DFT results

DD-RSH-CAM gives a La substitutional on Si in zinc-blende GeSi (remark: not converged with the cell's size; a charge may not be stable; unreliable, as a larger cell changes the relaxation energy greatly; this method missed its lab check on levels) an average phonon energy for hole capture in charge state -1 of 19 meV.

r2SCAN with HSE06 band edges gives a substitutional Ba dopant in silicon-I (remark: not converged with the cell's size; unreliable, as a larger cell changes the relaxation energy greatly) a mean phonon energy Eph for capture of an electron by the +1 charge state of 39 meV.